MoNbSe8W2 (P-6m2), Br_Se defect (site 3 of 4), site fraction 1/24; PBE+D3(BJ); N(E) within ~0.4 eV of EF: 0.284 states/eV per atom
ordered Cd0.5Zn0.5O (R-3m); GGA-PBEsol (remark: doubtful: the average over energy may be far from the value at the Fermi level itself, and can even change the other way); N(E) within ~0.4 eV of EF: 0.023 states/eV per atom
Zr3NbN4 (I4/mmm), O substituting for N (site 3 of 4), 6.25% O; SCAN; N(E) within ~0.4 eV of EF: 0.375 states/eV per atom
Hf3NZn (Cmcm), neutral V_Hf defect (14-fold site), 30-atom supercell; r²SCAN; N(E) within ~0.4 eV of EF: 0.563 states/eV per atom
Nb2W3Mo2 (R3m), neutral W-on-Mo antisite (next to 4 Nb and 4 W), 28-atom cell; GGA-PBEsol; N(E) within ~0.4 eV of EF: 0.465 states/eV per atom
A15 AlNb3; LDA (remark: doubtful: the average over energy may be far from the value at the Fermi level itself, and can even change the other way); N(E) within ~0.4 eV of EF: 1.318 states/eV per atom
NaCl-type AsLa; GGA-PBE; N(E) within ~0.4 eV of EF: 0.163 states/eV per atom
Ti2AlCu (P4/mmm), neutral H interstitial, 32-atom cell; GGA-PBEsol; N(E) within ~0.4 eV of EF: 0.901 states/eV per atom
WC-type NbN (P-6m2), neutral O interstitial, 36-atom cell; r²SCAN; N(E) within ~0.4 eV of EF: 0.079 states/eV per atom
Cu2Te2Tl (I4/mmm); LDA; N(E) within ~0.4 eV of EF: 0.370 states/eV per atom
Laves phase CsBi2 (Fd-3m), Pb substituting for Bi, 1 in 16; r²SCAN (remark: doubtful); N(E) within ~0.4 eV of EF: 0.342 states/eV per atom
WC-type MoN; GGA-PBE; N(E) within ~0.4 eV of EF: 0.566 states/eV per atom